## cubic Mn6FeGaO2 in Fm-3m
HSE06 results
net magnetic moment: 2.33 μB per atom

## monoclinic SnTeS4 in P2/m, [100], [010] shear strain component = +4.5%
LDA results
remark: doubtful
hole mass (harmonic mean over directions): 0.636 m_e